TbOF [P4/nmm] / r2SCAN meta-GGA / calculated Eg: 0.0 eV
copper aluminum telluride (CuAlTe2) [R3m], uniaxial ε_[1-100] = +4.5%, ε⊥ = 0 / PET-OMAD-S (machine-learned potential) / lowest zone-center optical phonon frequency (negative if imaginary): 39.43 1/cm